First-principles data

Tetrakis(dimethylamido)molybdenum adsorbed on amorphous HfO2 with 6.7 OH per nm² (1.19 nm² cell) was studied in r2SCAN+rVV10 (remark: a structure isn't fully relaxed; one patch of a glass that a learned potential made), where its shift in the slab cell's dipole moment caused by adsorption (positive end towards vacuum counted as positive) equals 0.22 e Å and its ZPVE contribution to the adsorption energy equals 0.18 eV.

Within r2SCAN+rVV10, hexanethiol adsorbed on a-SiO$_2$ slab with 4.1 surface OH per nm² (slab cell with a surface area of 1.45 nm²) (remark: one patch of a glass that a learned potential made; the slab has a lower form) is found to have a shift in the slab cell's dipole moment caused by adsorption (positive end towards vacuum counted as positive) of -0.12 e Å, a ZPVE contribution to the adsorption energy of 0.04 eV and an entropy change upon adsorption within the harmonic approximation, T = 250 °C, p = 1 bar of -188 J/(mol K).

Within r2SCAN+rVV10, H2 adsorbed on amorphous Si3N4 with 4.3 NH2 and 4.3 NH per nm², carrying the product of N-H* + RuCp2 → N-Ru(C5H5)* + CpH (slab cell with a surface area of 1.16 nm²) (remark: one patch of a glass that a learned potential made; the reference surface relaxed to a lower form; the slab has a lower form) is found to have a shift in the slab cell's dipole moment caused by adsorption (positive end towards vacuum counted as positive) of 0.00 e Å, a ZPVE contribution to the adsorption energy of 0.07 eV and an entropy change upon adsorption within the harmonic approximation, T = 250 °C, p = 1 bar of -84 J/(mol K).

H2 adsorbed on a full inhibitor layer of hexafluoroacetylacetone (enol) (bound by Hhfac → C5HO2F6* + ½ H2; 2.6 per nm²) on Mo(110) (clean surface) (slab cell with a surface area of 1.54 nm²) was studied in r2SCAN+rVV10, where its shift in the slab cell's dipole moment caused by adsorption (positive end towards vacuum counted as positive) equals -0.01 e Å, its work function change upon adsorption equals 0.01 eV, its ZPVE contribution to the adsorption energy equals 0.12 eV and its entropy change upon adsorption within the harmonic approximation, T = 250 °C, p = 1 bar equals -118 J/(mol K).

H2 adsorbed on a full inhibitor layer of ethanol (bound by EtOH → C2H5O* + ½ H2; 6.7 per nm²) on clean (100) surface of TiN (slab cell with a surface area of 1.78 nm²) was studied in r2SCAN+rVV10, where its shift in the slab cell's dipole moment caused by adsorption (positive end towards vacuum counted as positive) equals 0.03 e Å, its work function change upon adsorption equals -0.04 eV, its ZPVE contribution to the adsorption energy equals 0.15 eV and its entropy change upon adsorption within the harmonic approximation, T = 250 °C, p = 1 bar equals -115 J/(mol K).

Within r2SCAN+rVV10, trimethylaluminium adsorbed on W(110) (clean surface) (slab cell with a surface area of 1.13 nm²) is found to have a shift in the slab cell's dipole moment caused by adsorption (positive end towards vacuum counted as positive) of 0.50 e Å, a work function change upon adsorption of -0.80 eV, a ZPVE contribution to the adsorption energy of 0.00 eV and an entropy change upon adsorption within the harmonic approximation, T = 250 °C, p = 1 bar of -222 J/(mol K).

TiBr4 adsorbed on Ru(0001) (clean surface) (slab cell with a surface area of 1.01 nm²) was studied in r2SCAN+rVV10 (remark: the adsorbed molecule has a nearly broken bond), where its shift in the slab cell's dipole moment caused by adsorption (positive end towards vacuum counted as positive) equals 0.32 e Å, its work function change upon adsorption equals -0.63 eV, its ZPVE contribution to the adsorption energy equals 0.00 eV and its entropy change upon adsorption within the harmonic approximation, T = 250 °C, p = 1 bar equals -179 J/(mol K).

Within r2SCAN+rVV10, H2O adsorbed on a full inhibitor layer of butanethiol (bound by BuSH + OH* → C4H9S* + H2O; 2.7 per nm²) on a-TiO$_2$ slab with 4.1 surface OH per nm² (slab cell with a surface area of 1.46 nm²) (remark: one patch of a glass that a learned potential made) is found to have a shift in the slab cell's dipole moment caused by adsorption (positive end towards vacuum counted as positive) of 0.20 e Å, a ZPVE contribution to the adsorption energy of 0.10 eV and an entropy change upon adsorption within the harmonic approximation, T = 250 °C, p = 1 bar of -141 J/(mol K).

Within r2SCAN+rVV10, MoOCl4 adsorbed on a-Al$_2$O$_3$ slab with 7.2 surface OH per nm² (slab cell with a surface area of 1.11 nm²) (remark: includes a surface proton's move; one patch of a glass that a learned potential made; the slab has a lower form) is found to have a shift in the slab cell's dipole moment caused by adsorption (positive end towards vacuum counted as positive) of -0.26 e Å, a ZPVE contribution to the adsorption energy of 0.07 eV and an entropy change upon adsorption within the harmonic approximation, T = 250 °C, p = 1 bar of -188 J/(mol K).

Within r2SCAN+rVV10, tetrakis(dimethylamido)molybdenum adsorbed on AlN(0001) with 3/4 ML NH$_2$ and 1/4 ML NH$_3$ on the top-layer Al atoms (slab cell with a surface area of 1.00 nm²) (remark: the polar slab has an unscreened field) is found to have a shift in the slab cell's dipole moment caused by adsorption (positive end towards vacuum counted as positive) of -0.06 e Å, a ZPVE contribution to the adsorption energy of 0.01 eV and an entropy change upon adsorption within the harmonic approximation, T = 250 °C, p = 1 bar of -181 J/(mol K).

Within r2SCAN+rVV10, SiCl4 adsorbed on bare Si(100), with buckled dimers (p(2×2)) (1.18 nm² cell) is found to have a shift in the slab cell's dipole moment caused by adsorption (positive end towards vacuum counted as positive) of 0.17 e Å, a ZPVE contribution to the adsorption energy of 0.01 eV and an entropy change upon adsorption within the harmonic approximation, T = 250 °C, p = 1 bar of -144 J/(mol K).

Within r2SCAN+rVV10, HfI4 adsorbed on Cu(111) (clean surface) (slab cell with a surface area of 0.88 nm²) is found to have a shift in the slab cell's dipole moment caused by adsorption (positive end towards vacuum counted as positive) of 0.27 e Å, a work function change upon adsorption of -0.55 eV, a ZPVE contribution to the adsorption energy of 0.00 eV and an entropy change upon adsorption within the harmonic approximation, T = 250 °C, p = 1 bar of -185 J/(mol K).

Within r2SCAN+rVV10, tetrakis(ethylmethylamido)hafnium adsorbed on amorphous MoO$_3$ with 4.1 × 10¹⁴ OH/cm² (model of Mo native oxide) (slab cell with a surface area of 1.46 nm²) (remark: an electron probably moves on adsorption; one patch of a glass that a learned potential made) is found to have a shift in the slab cell's dipole moment caused by adsorption (positive end towards vacuum counted as positive) of 1.26 e Å, a ZPVE contribution to the adsorption energy of 0.05 eV and an entropy change upon adsorption within the harmonic approximation, T = 250 °C, p = 1 bar of -211 J/(mol K).

Pyridine adsorbed on a-Ta$_2$O$_5$ slab with 4.7 surface OH per nm² (slab cell with a surface area of 1.27 nm²) was studied in r2SCAN+rVV10 (remark: one patch of a glass that a learned potential made; the slab has a lower form), where its shift in the slab cell's dipole moment caused by adsorption (positive end towards vacuum counted as positive) equals 0.19 e Å, its ZPVE contribution to the adsorption energy equals 0.06 eV and its entropy change upon adsorption within the harmonic approximation, T = 250 °C, p = 1 bar equals -169 J/(mol K).

HfCl4 adsorbed on amorphous Si2N2O with 1.7 NH2, 3.4 OH and 3.4 NH per nm² (1.18 nm² cell) was studied in r2SCAN+rVV10 (remark: includes a surface proton's move; one patch of a glass that a learned potential made; the slab has a lower form), where its shift in the slab cell's dipole moment caused by adsorption (positive end towards vacuum counted as positive) equals -0.82 e Å, its ZPVE contribution to the adsorption energy equals 0.09 eV and its entropy change upon adsorption within the harmonic approximation, T = 250 °C, p = 1 bar equals -190 J/(mol K).

H2 adsorbed on Cu2O(100) with 5.6 bridging OH per nm² (a model of copper's native oxide), carrying the product of Mo(CO)6 → Mo(CO)5* + CO (slab cell with a surface area of 1.43 nm²) was studied in r2SCAN+rVV10, where its shift in the slab cell's dipole moment caused by adsorption (positive end towards vacuum counted as positive) equals 0.01 e Å, its ZPVE contribution to the adsorption energy equals 0.04 eV and its entropy change upon adsorption within the harmonic approximation, T = 250 °C, p = 1 bar equals -59 J/(mol K).